First-principles data

Calculations on Ar at the Σ3 (111)[1-10] symmetric tilt grain boundary of bcc Mo (area per solute atom of 0.69 nm²) with r2SCAN (remark: only its sign was checked against measurements) yield a Rice-Wang change in work of separation per solute atom, solute at its most stable site on either fracture surface (negative if embrittling) of -6.67 eV and a change in ideal work of separation per area, solute in its most stable free-surface site on either side of -1.55 J/m^2. Calculations on the reaction N-HfCl3* + N2H4 → N-HfCl2(NHNH2)* + HCl (co-reactant's ligand exchange; following N-H* + HfCl4 → N-HfCl3* + HCl; the grafted Hf is bonded to one N and three NH2 of the surface) on β-Si3N4(0001) surface with 6.0 NH2/nm² and 6.0 NH/nm² (1.50 nm² simulation cell) with RPBE//r2SCAN+rVV10 (remark: r2SCAN+rVV10 missed its lab check on barriers; a higher saddle may lie on the way) yield a kinetic barrier, largest minimum-to-TS energy rise of 1.47 eV. Calculations on the reaction H2(g) → H* + H* (dissociative adsorption; H goes to the N rest atom and H to the In adatom) at an adatom and the nearest rest atom (bare In and bare N) on clean InN(000-1)-2×2 with In adatoms (1.30 nm² cell) with rev-vdW-DF2//r2SCAN+rVV10 (remark: not checked against measurements) yield an E_ads before reaction (negative = bound) of -0.09 eV and an E_rxn (product vs. separated reactants) of -2.39 eV. With HSE06-D3(BJ)//r2SCAN+rVV10 with a ωB97M-V cluster correction, we obtain for the etch step (*O)3SiCl + HF(g) + H2O(g) → (*O)2SiClF + *OH + H2O(g) (HF breaking the Si-O back bond, with H2O as the proton's relay) on α-cristobalite SiO2(101) with a surface chlorine density of 4.9 nm⁻² (lateral cell size: 1.63 nm²) (remark: not checked against measurements) a total adsorption energy of the two co-adsorbed reactants (negative for exothermic adsorption) of -0.71 eV and an E_rxn (non-interacting products minus non-interacting reactants) of 0.61 eV.